Formula, Symmetry, Method, Result
KCs₂AsO₄, P2₁/m, DFT-r2SCAN, per-atom electron population of the occupied Cs(5p) states 5.9; band center ε_5p − E_VBM of occupied Cs states -6.77 eV; per-atom electron population of the occupied K(3p) states 5.9; band center ε_3p − E_VBM of occupied K states -11.66 eV; per-atom electron population of the occupied As(4s) states 0.5; band center ε_4s − E_VBM of occupied As states -7.14 eV
Mn3Ni2RhP3, Amm2, DFT-r2SCAN, per-atom electron population of the occupied P(3p) states 3.9; occupied P 3p band centre relative to EF -5.44 eV
lead oxalate, P1̄, r2SCAN+rVV10, per-atom electron population of the occupied Pb(6s) states 1.9; band center ε_6s − E_VBM of occupied Pb states -5.34 eV; per-atom electron population of the occupied Pb(6p) states 0.9; band center ε_6p − E_VBM of occupied Pb states -3.94 eV; per-atom electron population of the occupied C(2p) states 1.9; band center ε_2p − E_VBM of occupied C states -6.81 eV
Sn₃NiY₃Ge₂, P6̄2m, DFT-r2SCAN, per-atom electron population of the occupied Sn(5p) states 2.7; occupied Sn 5p band centre relative to EF -3.63 eV; per-atom electron population of the occupied Ge(4s) states 1.4; occupied Ge 4s band centre relative to EF -8.71 eV; per-atom electron population of the occupied Ge(4p) states 3.0; occupied Ge 4p band centre relative to EF -2.99 eV
CuIr₃Sr₂As₄, P4̄m2, DFT-r2SCAN, per-atom electron population of the occupied Ir(5d) states 8.2; occupied Ir 5d band centre relative to EF -2.89 eV; per-atom electron population of the occupied Cu(3d) states 9.7; occupied Cu 3d band centre relative to EF -3.14 eV; per-atom electron population of the occupied As(4s) states 1.7; occupied As 4s band centre relative to EF -11.90 eV
Rh₅Nb₂Ta, Pbam, DFT-r2SCAN, per-atom electron population of the occupied Ta(5d) states 3.7; occupied Ta 5d band centre relative to EF -3.09 eV; per-atom electron population of the occupied Nb(4d) states 4.0; occupied Nb 4d band centre relative to EF -3.28 eV; per-atom electron population of the occupied Rh(4d) states 8.2; occupied Rh 4d band centre relative to EF -3.28 eV
AlRu₃Sc₄, R3̄m, DFT-r2SCAN, per-atom electron population of the occupied Sc(3d) states 1.8; occupied Sc 3d band centre relative to EF -1.95 eV; per-atom electron population of the occupied Ru(4d) states 7.5; occupied Ru 4d band centre relative to EF -1.96 eV; per-atom electron population of the occupied Al(3p) states 2.5; occupied Al 3p band centre relative to EF -2.34 eV
Sn₂Pd₃Se₂, R3̄m, DFT-r2SCAN, per-atom electron population of the occupied Pd(4d) states 9.2; occupied Pd 4d band centre relative to EF -3.18 eV; per-atom electron population of the occupied Sn(5s) states 1.7; occupied Sn 5s band centre relative to EF -6.73 eV; per-atom electron population of the occupied Sn(5p) states 2.1; occupied Sn 5p band centre relative to EF -3.55 eV
Hf3Ni12Ga, P4/mmm, DFT-r2SCAN, per-atom electron population of the occupied Ga(4p) states 2.5; occupied Ga 4p band centre relative to EF -4.29 eV
AgNi₄Mg, F4̄3m, DFT-r2SCAN, per-atom electron population of the occupied Ni(3d) states 8.9; occupied Ni 3d band centre relative to EF -1.79 eV; per-atom electron population of the occupied Ag(4d) states 9.8; occupied Ag 4d band centre relative to EF -5.01 eV
C₄H₇N₃O₄S, P2₁/c, r2SCAN+rVV10, per-atom electron population of the occupied C(2p) states 2.5; band center ε_2p − E_VBM of occupied C states -5.38 eV; per-atom electron population of the occupied H(1s) states 0.5; band center ε_1s − E_VBM of occupied H states -6.85 eV; per-atom electron population of the occupied O(2p) states 4.9; band center ε_2p − E_VBM of occupied O states -3.21 eV
SnGaBiO₅, C2/c, DFT-r2SCAN, per-atom electron population of the occupied Ga(4p) states 0.8; band center ε_4p − E_VBM of occupied Ga states -3.53 eV; per-atom electron population of the occupied Sn(5s) states 0.6; band center ε_5s − E_VBM of occupied Sn states -6.61 eV; per-atom electron population of the occupied Sn(5p) states 0.9; band center ε_5p − E_VBM of occupied Sn states -4.04 eV